Simulation summary

Pt5Ni7 (C2/m) | MEAM (force field) | isotropic shear modulus μ (Hill approximation) 74.98 GPa | Hill-averaged Young's modulus 202.2 GPa | Poisson's ratio (Hill) 0.348 | longitudinal wave speed c_L in a polycrystal 4.621 km s⁻¹ | aggregate shear-wave velocity V_S 2.231 km s⁻¹ | Debye temperature from elastic constants 319.7 K
TiAl5 (C2/m), Ge replacing Al (Ge_Al) (site 1 of 3), sublattice concentration 1/30 | BEEF-vdW (remark: doubtful: it includes the strain energy of another functional's geometry) | substitutional energy 0.23 eV
W5Mo (C2/m), (100) surface, 9.5 Å film | r2SCAN | mean NN distance 2.649 Å | film thickness t from the outermost nuclear positions 7.589 Å | separation of the closest pair of atoms 2.598 Å
BaAs3 (P21/c) | r2SCAN | formation energy -0.77 eV per atom
CoNi3Cu2Al6 (Amm2), Ga replacing Al (Ga_Al) (next to 6 Al, 2 Cu and 6 Ni), sublattice concentration 1/12 | SOGGA | electronic DOS in a window of about ±0.4 eV centered on the Fermi energy 0.393 states/eV per atom
Pt4Ag(10-11) surface (R-3m), slab thickness = 9.5 Å | optPBE-vdW (remark: doubtful: it includes the strain energy of another functional's geometry) | E_surf 1.72 J/m^2
BaCO3 (Ama2), K replacing Ba (K_Ba), with 12.5% potassium | r2SCAN | theoretical largest energy gap near the Fermi level 4.891 eV | theoretical energy gap between occupied and unoccupied states 0.000 eV
Pb2HfRuO6 (I4/m) | TM (remark: doubtful: it includes the strain energy of another functional's geometry) | formation energy -1.88 eV per atom
Ti4NbGe3(101) surface (I4/mcm), slab thickness = 11.3 Å | rev-vdW-DF2 (remark: doubtful: it includes the strain energy of another functional's geometry) | E_surf 1.96 J/m^2
Zr2Fe3Ni (R-3m), neutral Fe-on-Ni antisite, 24-atom cell | PBEsol (remark: not the ground state) | electronic DOS in a window of about ±0.4 eV centered on the Fermi energy 1.090 states/eV per atom | spin polarization around the Fermi energy -16.49 % | largest single-site spin moment (m_max) 1.558 μ_B
Au3AgIn3Sn (Pmm2) | r2SCAN | theoretical VBM–CBM gap 0.00 eV
CaMgSi2P4(100) surface (I-4), slab thickness = 12.6 Å | HSE06 (remark: doubtful: it includes the strain energy of another functional's geometry) | E_surf 0.79 J/m^2
BaLaAu4 (I-4m2), (100) surface, 4.2 Å film | r2SCAN+SOC | theoretical VBM–CBM gap 0.00 eV
K2NiCl4(100) surface (I4/mmm), slab thickness = 11.8 Å | PBEsol (remark: doubtful: the cells may be in different spin or electronic states, so their differences needn't come from the stated change) | magnetic moment per atom 0.13 μB/atom
Cd3Ga2HfO8 (Cm), neutral O vacancy (V_O) (site 4 of 8), 28-site supercell | HSE12 | theoretical largest energy gap near the Fermi level 2.822 eV | theoretical energy gap between occupied and unoccupied states 2.822 eV
BeZnTe2 (I-42d), B substituting for Zn, 1 in 8 | PBEsol | theoretical largest energy gap near the Fermi level 1.084 eV | theoretical energy gap between occupied and unoccupied states 0.000 eV
Ta8GeS15 (R3m) | rev-vdW-DF2 | electronic DOS in a window of about ±0.4 eV centered on the Fermi energy 0.519 states/eV per atom
Zr2CoGa(010) surface (P21/m), slab thickness = 3.7 Å | r2SCAN+rVV10 | electronic DOS in a window of about ±0.2 eV centered on the Fermi energy 0.858 states/eV per atom
Mn2NiAl3(101) surface (P4/mmm), slab thickness = 8.0 Å | LDA | WF 3.96 eV
Hf3AuGa3(100) surface (C2/m), slab thickness = 9.6 Å | r2SCAN | WF 4.10 eV
Zr2TiTe6 (C2/m), sheet, 2 layers | r2SCAN+D3(BJ) | theoretical VBM–CBM gap 0.00 eV
HfPd2P2 (P-3m1) | PBEsol | formation energy -0.81 eV per atom
Sc3Au2Al3Zn (Cm) | HSE06 | theoretical VBM–CBM gap 0.00 eV
ordered Zr0.25Ti0.75Se2, neutral Se vacancy (V_Se) (next to 2 Ti and 1 Zr) in a sheet, 36-site supercell | HSE06 (remark: doubtful: a hybrid seldom loses a moment, so this one has probably kept a false state from its start) | theoretical largest energy gap near the Fermi level 0.446 eV | total magnetic moment per cell 0.000 μ_B | largest single-site spin moment (m_max) 0.412 μ_B